According to r²SCAN+rVV10, Cs2PbHgCl6 (space group P21/c) has a magnetization M of 0.00 μB per atom.
According to r²SCAN+U, Sr₃NiScO₆ (space group C2/c) has a magnetization M of 0.09 μB per atom.
According to r²SCAN+rVV10, NiNbSe₃ (space group C2/m) (remark: the magnetic order is undecided) has a magnetization M of 0.09 μB per atom.
According to DFT-r2SCAN, Tl₂SiOF₄ (space group P4/mbm) has a magnetization M of 0.00 μB per atom.
According to DFT-r2SCAN, Rb₂Au₂ZnAs₂ (space group C2/m) has a magnetization M of 0.00 μB per atom.
According to r²SCAN+rVV10, Ag₂CdSiPo₄ (space group I-4) has a magnetization M of 0.00 μB per atom.
According to DFT-r2SCAN, FeCo₂Ni (space group I-4) has a magnetization M of 1.80 μB per atom.
At the r²SCAN+U level, ZnNi2Co2O5 (space group I4/mmm) shows a magnetization M of 0.00 μB per atom.
At the DFT-r2SCAN level, Cs3CuNiO5 (space group C2/m) shows a magnetization M of 0.00 μB per atom.
According to DFT-r2SCAN, K₂Au₇Zn₃ (space group P-6m2) has a magnetization M of 0.00 μB per atom.
At the DFT-PBE level, Nb₂Os₄Si₃ (space group Ima2) shows a magnetization M of 0.00 μB per atom.
At the r²SCAN+rVV10 level, ZnGeP2 (space group P-4m2) shows a magnetization M of 0.00 μB per atom.